Compound & Space group & Method & 400–700 nm absorption cross section per volume of a sphere in water in the small-particle limit [μm²/μm³] & 700–1350 nm absorption cross section per volume of a sphere in water in the small-particle limit [μm²/μm³] \\
\hline
MgGaTe3 & P21/m & r2SCAN+rVV10 & 17 & 1.8 \\
tetragonal MoPdAu & I4mm, no. 107 & DFT (r2SCAN) & 14 & 3.3 \\
orthorhombic ZrTiNi & Pnma, no. 62 & DFT (r2SCAN) & 11 & 4.5 \\
hexagonal Zr$_5$Ga & P$\bar{6}$2m, no. 189 & DFT (r2SCAN) & 13 & 3.5 \\
tetragonal Pd$_7$CuAs$_2$ & I4/mmm, no. 139 & DFT (r2SCAN) & 18 & 5.7 \\
trigonal NiCo$_2$Te$_6$ & P$\bar{3}$1m, no. 162 & r2SCAN+rVV10 & 17 & 5.5 \\
tetragonal Cs$_3$In$_2$I$_7$ & I4/mmm, no. 139 & r2SCAN+rVV10 & 4.0 & 15 \\
La4Si2Sb & I-42d & DFT (r2SCAN) & 14 & 5.8 \\
NaCl-type ScO & - & DFT (r2SCAN) & 92 & 1.1 \\
Au8GaSi2 & C2/m & DFT (r2SCAN) & 16 & 2.5 \\
Ca3Pd9GeB2 & P-3m1 & DFT (r2SCAN) & 21 & 6.6 \\
tetragonal Ti$_4$Mn$_3$Cu & P4/mmm, no. 123 & DFT (r2SCAN) & 11 & 4.9 \\
cubic YScGa$_4$ & F$\bar{4}$3m, no. 216 & DFT (r2SCAN) & 9.5 & 3.2 \\
rhombohedral Ca$_3$ZrTa$_3$N$_8$ & R$\bar{3}$m, no. 166 & DFT (r2SCAN) & 4.2 & 13 \\
rhombohedral Ba$_4$MgIn$_2$ & R$\bar{3}$m, no. 166 & DFT (r2SCAN) & 28 & 9.0 \\
MgTi6S12 & C2/m & DFT (r2SCAN) & 15 & 4.2 \\
WNi5Zn4 & P4/mmm & DFT (r2SCAN) & 20 & 4.7 \\
tetragonal NbPd$_5$Cu$_2$ & I4/mmm, no. 139 & DFT (r2SCAN) & 10 & 2.6 \\
orthorhombic La$_3$Mg$_4$Ni$_4$ & Immm, no. 71 & DFT (r2SCAN) & 18 & 4.9 \\
tetragonal Ca$_2$MgPt$_3$Ge$_4$ & P$\bar{4}$m2, no. 115 & DFT (r2SCAN) & 29 & 6.3 \\
tetragonal Zr$_2$Rh$_2$Sn & P4/mbm, no. 127 & DFT (r2SCAN) & 12 & 4.8 \\
orthorhombic Sc$_2$Pt$_4$GaAl & Amm2, no. 38 & DFT (r2SCAN) & 15 & 5.9 \\
LiAcAgGe2 & I-4m2 & DFT (r2SCAN) & 15 & 8.1 \\
orthorhombic KGaSb & Pmmn, no. 59 & r2SCAN+rVV10 & 15 & 8.3 \\